Computed values

* TaNb2WO6 (R3, #146): PBEsol+DMFT largest lasting moment of a d shell in the paramagnet 0.336 μB, largest instantaneous moment of a d shell 1.579 μB, mass enhancement of the quasiparticles 1.151
* BAl2As2Sb (Pm, #6): r2SCAN (remark: without LO-TO splitting) highest zone-center phonon 583 cm-1
* stannite CuMn2InSe4, (001)-plane biaxial strain: -2.25%, cell clamped out of plane: r2SCAN lowest optical phonon at the zone centre (negative if imaginary) 52.27 cm⁻¹
* CaYC4 (Cmmm, #65), +3% [001] uniaxial strain, lateral dimensions fixed: LDA theoretical band gap 0.00 eV
* TiWCN (Pmn21, #31): PET-OMAD-S (machine-learned potential) bulk modulus 293 GPa
* La2YCd (P4/mmm, #123): WC theoretical band gap 0.00 eV
* Ta2V2CN (P3m1, #156): PET-OMAD-S (machine-learned potential) bulk modulus 234 GPa
* Zr4CN2O (P2/m): MACE-MPA-0 (machine-learned potential) lowest optical phonon at the zone centre (negative if imaginary) 126.4 cm⁻¹
* half-Heusler LuPdBi: PET-OMat-S (machine-learned potential) (remark: without LO-TO splitting) highest zone-center phonon 135 cm-1
* Rh5Ge3 (Cmmm, #65), lattice parameters set to Rh5Sn3 values: HISS density of states within about 0.2 eV of the Fermi level 0.317 states/eV per atom
* ZrSn2S4Se2 (P3m1, #156), under uniaxial strain of -1.5% in the [11-20] direction: optB88-vdW theoretical smallest direct gap 1.036 eV
* NbMo2Al (Ama2, #40): PBEsol elastic Debye temperature 488.8 K